DFT results

Compound & Symmetry & lab value & Method & Formation energy [eV/atom] \\
\hline
NaLiCdO$_{2}$ & P3m1, No. 156 & - & r²SCAN & -1.47 \\
TmPdSn & P$\bar{6}$2m, No. 189 & - & r²SCAN & -0.98 \\
Li2Pt2H5 & Imma & - & r²SCAN & -0.37 \\
LiPtZn$_{3}$ & P2$_{1}$3, No. 198 & - & r²SCAN & -0.41 \\
In$_{2}$AlAs$_{3}$ & Cc, No. 9 & - & r²SCAN & -0.46 \\
rhombohedral indium(III) oxide & - & formation enthalpy -925.92 kJ/mol (α, 298 K) & r²SCAN & -1.83 \\
rock-salt manganese(II) oxide & Fm$\bar{3}$m, No. 225 & formation enthalpy -385.1 kJ/mol, or -1.996 eV/atom (cubic, 298 K) & r2SCAN+U & -1.97 \\
Sr2ZnMoO6 & P21/c & - & r²SCAN & -2.60 \\
Cd4TeSeS2 & I-4 & - & r2SCAN+rVV10 & -0.69 \\
Hf$_{2}$CoCuSn$_{2}$ & P3m1, No. 156 & - & r²SCAN & -0.36 \\
Ca2Sc2FeAl3 & P4/mmm & - & r²SCAN & -0.12 \\
CaNiGe3 & I4mm & - & r²SCAN & -0.44 \\
HoMnSi & Pnma, No. 62 & - & r²SCAN & -0.67 \\
schreibersite (triiron phosphide) & - & formation enthalpy -0.423 eV/atom (298 K) & r²SCAN & -0.26 \\
V$_{2}$RuB$_{2}$ & P4/mbm, No. 127 & - & r²SCAN & -0.68 \\
silver thiophosphate & Pmn2$_{1}$, No. 31 & - & r²SCAN & -0.27 \\
CaCu5-type YFe5 & P6/mmm & - & r²SCAN & 0.01 \\
Ba2S3 & C2/m & - & r2SCAN+rVV10 & -1.88 \\
delta-molybdenum mononitride & P6$_{3}$mc, No. 186 & MoN (phase not stated): formation enthalpy -17 kcal/mol & r²SCAN & -0.51 \\
Bi3Cu2Sb3O14 & R-3m & - & r²SCAN & -1.32 \\
Y$_{2}$Mo$_{2}$O$_{7}$ & I4$_{1}$/a, No. 88 & - & r2SCAN+U & -2.96 \\
LiLa4NiO8 & Cmmm & - & HSE06 & -2.97 \\
RbIn4 & I4/mmm & - & r²SCAN & -0.24 \\
sodium dititanate & C2/m, No. 12 & Na2Ti2O5 (orthorhombic): formation enthalpy -2539.7 kJ/mol (298.15 K) & r²SCAN & -2.86 \\
CaLa$_{2}$Ag$_{4}$Zn$_{2}$Al$_{5}$ & Immm, No. 71 & - & r²SCAN & -0.34 \\
Bi$_{3}$O$_{5}$ & C2/m, No. 12 & - & r2SCAN+rVV10 & -1.21 \\
MgCoO2 & P21/m & - & r2SCAN+U & -2.14 \\
antifluorite lithium telluride & - & formation enthalpy -85 kcal/mol, or -1.23 eV/atom (298 K) & r2SCAN+rVV10 & -1.18 \\
PbI2Cl2 & C2/c & - & r2SCAN+rVV10 & -0.55 \\
ScFeCo$_{2}$ & R$\bar{3}$m, No. 166 & - & revTPSS & -0.22 \\
K$_{2}$CaBr$_{4}$ & Pbam, No. 55 & - & r²SCAN & -2.15 \\
Rb$_{3}$YF$_{6}$ & I4/mmm, No. 139 & - & r²SCAN & -3.46 \\